Computed values

1. orthorhombic ordered Sr$_{0.5}$Ca$_{0.5}$ZrO$_3$ (Imm2), pressurized to 15 GPa: PBE0@PBE computed electronic band gap 6.53 eV
2. orthorhombic ordered W$_{0.25}$Mo$_{0.75}$S$_2$ (Pmm2), [100], [010] shear strain component = +1.8%: GFN1-xTB (tight binding) (remark: doubtful: it relaxed to a cell whose proportions differ from the given one's by over 8%) energy relative to the unstrained structure 0.146 meV per atom, τ$_{shear}$ 0.147 GPa